{"formula": "β-Si3N4(0001) with surface densities of 6.0 nm⁻² for OH and 6.0 nm⁻² for NH", "case": "ordered monolayer of the silanetriol C2H8O3Si (O-H* + R-Si(OH)3 → O-Si(OH)2R* + H2O, R = ethyl)", "xc": "rev-vdW-DF2", "remark": "not checked against measurements; the silanes aren't cross-linked; a small difference, which magnifies errors", "reaction energy per added molecule (on going from 2.00 to 4.00 per nm², negative if favourable) [eV]": -0.5}
{"formula": "ferroelectric LiTaO3", "case": "point defect Ru(Li)", "xc": "r²SCAN with HSE06 band edges", "zero phonon line (electron capture at charge +3) [eV]": 2.85, "relaxation energy (electron capture at charge +3) [eV]": 0.83, "mean phonon energy (electron capture at charge +3) [meV]": 72, "lower bound on the Huang Rhys factor (electron capture at charge +3)": 11.5, "classical barrier to nonradiative capture (electron capture at charge +3) [eV]": 1.24, "emission width at 300 K (electron capture at charge +3) [eV]": 0.61}
{"formula": "amorphous SiO2 with a methylated surface, used as a model of SiOCH, having 2.8 Si-CH3 and 1.4 OH per square nanometer", "case": "reaction Ru(tmm)(CO)3 → Ru(tmm)(CO)2* + CO (Ru(tmm)(CO)3 = tricarbonyl(trimethylenemethane)ruthenium) at a full inhibitor layer of benzoic acid (bound by PhCOOH + OH* → C7H5O2* + H2O; 0.7 per nm²), 1.45 nm² surface unit cell, gas-phase pressure of 10 Pa", "xc": "transition-state theory on rev-vdW-DF2//r²SCAN+rVV10", "remark": "not checked against measurements; one patch of a glass that a learned potential made; the slab may have a lower form; with estimated vibrations", "log10 of the net rate per site in s⁻¹, ignoring competing reactions (150 °C)": -15.2, "log10 of the net rate per site in s⁻¹, ignoring competing reactions (250 °C)": -12.4, "log10 of the net rate per site in s⁻¹, ignoring competing reactions (350 °C)": -10.5}
{"formula": "a-InGaZnO4 model prepared by cooling at 270 K/ps", "case": "O atom (bonded to 1 In and 2 Zn; to 1 In, 1 Ga and 2 Zn without the defect; 2.54 Å from the defect) at an O vacancy (charge 0; the missing O was bonded to 2 In, 1 Ga and 1 Zn; nearest metals Ga at 1.5 Å, Zn at 2.2 Å, In at 2.3 Å, In at 2.8 Å and Ga at 3.3 Å)", "xc": "r2SCAN", "remark": "such values missed their lab check; a learned potential made the glass", "quadrupole coupling C_Q of ¹⁷O [MHz]": -3.92, "field-gradient asymmetry η": 0.87}
{"formula": "NiAl", "sg": "Pm-3m", "case": "Mo substituting for Al at the (110) antiphase boundary, 1/2[1-11] shift, after a sideways translation away from the ideal geometry", "xc": "r2SCAN", "remark": "not checked against measurements", "segregation energy (on the site nearest the fault plane, negative if bound) [eV]": -0.375}
{"formula": "AlCl3 over chlorinated rutile TiO2(110) bearing Cl at 2.6 nm⁻² in terminal and 2.6 nm⁻² in bridging sites", "case": "associative (non-dissociative) adsorption at 0.87 nm⁻²", "xc": "rev-vdW-DF2//r²SCAN+rVV10", "remark": "not checked against measurements; depends on the slab's thickness", "adsorption energy (against half a free Al2Cl6 molecule) [eV]": -0.89}
{"formula": "Me-amd adsorbed on Ru(10-11)", "case": "Me-amd: N,N'-dimethylacetamidinate", "xc": "optB88-vdW//rev-vdW-DF2", "remark": "the same calculation in rev-vdW-DF2 missed its lab check", "formation energy (against CH4(g), NH3(g) and H2(g)) [eV]": 1.98}
{"formula": "(111) surface of TiN with a full oxygen overlayer where the next nitrogen layer would lie and hydrogen on every third oxygen atom", "case": "surface Ti atom (bonded to 3 O, and to 2 O of the adsorbate; 0.8 Å above the adsorbate-free surface's top heavy atom) beside reacted O3 (split into O (on Ti) and O2 (on Ti)), at a coverage of 1.08/nm²", "xc": "RPBE ΔSCF on r²SCAN+rVV10 geometries", "remark": "its lab check passed, but had no case like this; an idealized termination; other products may be lower", "core-level Ti 2p3/2 binding-energy shift (relative to the substrate's own line) [eV]": 1.19}
{"formula": "solid Ru(C14H16) (C14H16 has SMILES CC(CCc1ccc[cH-]1)c1ccc[cH-]1)", "case": "molecular solid in P21/c, primitive cell of 4 formula units, assumed to pack like the corresponding iron compound", "xc": "r²SCAN+rVV10//rev-vdW-DF2", "remark": "the same calculation in rev-vdW-DF2 missed its lab check on differences between like compounds", "static sublimation energy (no vibrations) [kJ/mol]": 111.2, "sublimation enthalpy at 298 K (estimated as the static energy minus 2RT) [kJ/mol]": 106.2}
{"formula": "SrPt2", "sg": "Fd-3m", "case": "r2SCAN structure", "xc": "PBEsol + Boltzmann transport with a constant mean free path", "remark": "not checked against measurements", "transverse orbital magnetoresistance Δρ/ρ (averaged over three axes, with field times mean free path at 100 T nm) [%]": 1.7, "transverse orbital magnetoresistance Δρ/ρ (averaged over three axes, with field times mean free path at 1000 T nm) [%]": 51, "longitudinal orbital magnetoresistance Δρ/ρ (averaged over three axes, with field times mean free path at 100 T nm) [%]": 0.89, "longitudinal orbital magnetoresistance Δρ/ρ (averaged over three axes, with field times mean free path at 1000 T nm) [%]": 18}
{"formula": "gas-phase reaction Ru(C2H5)Cp(CO)2 + cyclo[CH2SiH2CH2SiH2] → Ru(CH2SiH2CH2SiH2CH2CH3)Cp(CO)2", "case": "second reactant: a molecular model of a carbosilane ring of two Si; surface modeled: a low-k organosilicate", "xc": "PW6B95-D3(BJ)//ωB97X-D3(BJ)", "remark": "not checked against measurements; part of the path wasn't followed, so the barrier may be higher", "transition-state enthalpy at 298 K (relative to the separated reactants, singlet path, step 2 of 2) [kJ/mol]": 180.4}
{"formula": "B-Nb2O5", "case": "point defect As(Nb)", "xc": "r2SCAN", "Bader charge of the As atom (defect charge +4) [e]": 2.85, "Bader charge of the As atom (defect charge 0) [e]": 2.90, "Bader charge of the As atom (defect charge -2) [e]": 1.97}